Computed values

PBE0-D3(BJ)//ωB97X-D3(BJ) gives gaseous Cr(CO)4(NH3)⁺ (quartet, cation of: amminetetracarbonylchromium) (remark: a ground state's spin is unsure) an electronic energy difference E(doublet) − E(quartet) of 0.20 eV.